We ran r²SCAN on HfCuAu4 [C2/m] and found that its Im ε_inter at ħω = 3 eV is 16 and its Im ε_inter at ħω = 5 eV is 9.1.

We ran r²SCAN on Ca3Zn8Al [R3m, No. 160] and found that its Im ε_inter at ħω = 3 eV is 5.6 and its Im ε_inter at ħω = 5 eV is 3.7.

When SmHoNCl3 [C2/m, No. 12] is calculated with r2SCAN+rVV10, the m_h* (∥ b) is 0.75 m_e.

We ran r2SCAN+rVV10 on C8H5CuN7O2 [P-1, No. 2] and found that its single-crystal elastic constant C24 is 2.8 GPa, its single-crystal elastic constant C25 is 0.3 GPa, its single-crystal elastic constant C26 is 0.6 GPa, its single-crystal elastic constant C34 is 19.7 GPa, its single-crystal elastic constant C35 is 8.5 GPa and its single-crystal elastic constant C36 is 1.1 GPa.